{"compound": "Co3RhAs4P4", "space_group": "P1", "method": "WC", "remark": "doubtful: it includes the strain energy of another functional's geometry", "energy of mixing from RhAsP and CoAsP in the P21/c structure [meV/atom]": 16.32}
{"compound": "CoRh3As4P4", "space_group": "P1", "method": "AM05", "remark": "doubtful: it includes the strain energy of another functional's geometry", "energy of mixing from RhAsP and CoAsP in the P21/c structure [meV/atom]": 16.70}